Calculated properties

Task: estimate the PBEsol result for tetragonal Ca₄Bi₂Sb (space group I4̄2d).
Answer: DOS within ~0.4 eV of EF 0.587 states/eV per atom

Q: What does rev-vdW-DF2 give for a 2D sheet of monoclinic SbSeO (space group C2) (4-layer slab)?
A: The ionization energy is 5.08 eV.